Simulation summary

C16H10HgN4S4 (C2)
functional: LDA
hole mass (harmonic mean over directions): 8.599 m_e

C34H44 (P-1)
functional: r²SCAN+D3(BJ)
remark: doubtful: the cell isn't fully relaxed
hole mass (harmonic mean over directions): 7.080 m_e

C7H5NS5 (P-1), uniaxially strained by -0.5% along [100]
functional: HISS
remark: doubtful
hole mass (harmonic mean over directions): 1.661 m_e

beta-tridymite SiO2 (P63/mmc), +0.75% shear strain between [11-20] and [0001]
functional: HSE
remark: doubtful
hole mass (harmonic mean over directions): 1.410 m_e

CaAgTeF (P4/nmm), uniaxially strained by -0.5% along [001]
functional: AM05
remark: doubtful
hole mass (harmonic mean over directions): 0.423 m_e

chalcopyrite cadmium silicon diarsenide (I-42d), uniaxially strained by +1% along [001]
functional: r²SCAN
hole mass (harmonic mean over directions): 0.162 m_e
energy relative to the unstrained cell: 0.345 meV/atom
uniaxial stress, positive in tension: 0.515 GPa

BaPO3 (Fm-3m)
functional: GGA-PBEsol
hole mass (harmonic mean over directions): 0.818 m_e

C8H12N4 (P-1)
functional: r²SCAN+D3(BJ)
remark: doubtful
hole mass (harmonic mean over directions): 7.833 m_e

C6H4BrNO (P2_1)
functional: rVV10
remark: doubtful: it relaxed to a cell whose proportions differ from the given one's by over 8%
hole mass (harmonic mean over directions): 2.781 m_e

C8H5ClN4 (P-1)
functional: r²SCAN+D3(BJ)
hole mass (harmonic mean over directions): 2.075 m_e

C4H8N10O8 (P-1), +1.6% biaxial strain parallel to (010), zero out-of-plane strain
functional: rVV10
remark: doubtful
hole mass (harmonic mean over directions): 6.151 m_e

Ba2ZrSnO6 (barium zirconium tin oxide) (P4/mmm)
functional: r²SCAN
hole mass (harmonic mean over directions): 1.414 m_e

BaTiS4 (barium titanium sulfide) (C2/c)
functional: WC
remark: doubtful
hole mass (harmonic mean over directions): 1.083 m_e

PbHg2SeTe2 (P3m1)
functional: r²SCAN
remark: doubtful: the gap is so narrow that the bands may be inverted
hole mass (harmonic mean over directions): 0.410 m_e

C4H4S2 (P2_1)
functional: r²SCAN+D3(BJ)
remark: doubtful
hole mass (harmonic mean over directions): 3.571 m_e

CBr4 (I-42m), at 2 GPa
functional: r²SCAN+D3(BJ)
hole mass (harmonic mean over directions): 1.116 m_e

C6H10F6N2Si (P2/c), under 4 GPa pressure
functional: LDA
hole mass (harmonic mean over directions): 3.188 m_e

LiLuS2 (lithium lutetium sulfide) (R-3m), ε_biax = -3% in the (0001) plane
functional: SCAN
hole mass (harmonic mean over directions): 0.533 m_e

KSrAs (potassium strontium arsenide) (P4/nmm), lattice fixed to that of KSrSb
functional: r²SCAN
hole mass (harmonic mean over directions): 1.220 m_e
median energy of the optical transitions: 3.332 eV

cadmium tellurate (Pmn2_1)
functional: LDA
hole mass (harmonic mean over directions): 2.016 m_e

Ba2ScBiSn2O9 (Cmmm)
functional: revTPSS
remark: doubtful
hole mass (harmonic mean over directions): 1.394 m_e

C5H4N2O3Te2 (P-1)
functional: r²SCAN+D3(BJ)
remark: doubtful
hole mass (harmonic mean over directions): 2.272 m_e

CsScMgF6 (cesium scandium magnesium fluoride) (P312)
functional: r²SCAN
hole mass (harmonic mean over directions): 2.006 m_e

C6H4BCl3N2Se (C2/m)
functional: LDA
remark: doubtful
hole mass (harmonic mean over directions): 2.627 m_e